First-principles data

compound, symmetry, functional, remark, net magnetic moment μ [μB/atom]
ScSi, Pnma, r²SCAN, -, 0.0
Mg1 Sb4 Zn1, F222, r²SCAN, -, 0.0
Zn4B6O13, I-43m, PBEsol, -, 0.0
TaS3 (tantalum trisulfide), P21/m, vdW-DF3-opt2, -, 0.0
perovskite bismuth indate, Pna21, HSEsol, -, 0.0
In1 O4 W1, C2/m, PBEsol, -, 0.0
O8 Sr3 Ti3, Cmmm, r²SCAN, the magnetic order is undecided, 0.0
Ga1 N4 P1 Zn2, I-42m, HSE06, -, 0.0
Cs1 Cu2 Li1 Se3, P42/mmc, r²SCAN, -, 0.0
Co4 In1 Mn2 Sn1, R-3m, r²SCAN, -, 1.3
Al1 Bi1 Cl6, R3, r²SCAN, -, 0.0
As1 Cs1 Se4 Sr1, P21, r2SCAN+rVV10, -, 0.0
Ba1 Ca1 Cd2 P4 Sn2, R3m, r2SCANh, -, 0.0
O13 Ru3 Sr7, Pbam, r²SCAN, the magnetic order is undecided, 0.3
Ge2 Mg1 P4 Zn1, I-4, r2SCAN+rVV10, -, 0.0
Co4 Ir1 Pt1, P4/mmm, r²SCAN, -, 1.6